Calculated properties

[LAK on r²SCAN geometries] a-InGaZnO4, O atom (neighbours Ga at 1.88 Å (which has 5 O), Zn at 2.10 Å (5 O), In at 2.14 Å (5 O), In at 2.35 Å (5 O); 2.62 Å from the defect) at an O vacancy (charge 0; the missing O was bonded to 3 In and 1 Zn; nearest metals Zn at 1.6 Å, In at 2.0 Å, In at 2.3 Å, In at 2.5 Å and Zn at 3.0 Å) (remark: such values missed their lab check; a learned potential made the glass): ¹⁷O quadrupolar coupling constant C_Q = 3.94 MHz, electric-field-gradient (EFG) asymmetry η = 0.46